Calculations on rubidium ruthenate (Pnma, orthorhombic) with DFT-r2SCAN yield a density ρ of 4.01 g/cc, a formation energy ΔEcp relative to the most competing phases of -61 meV per atom and an atomization energy per atom of 4.21 eV/atom. Calculations on Na2Eu2Ti3O10 (I4/mmm) with DFT-r2SCAN yield a density ρ of 5.26 g/cc, a formation energy ΔEcp relative to the most competing phases of 49 meV per atom, an atomization energy per atom of 5.94 eV/atom and a N(EF) of 0.36 per eV per atom.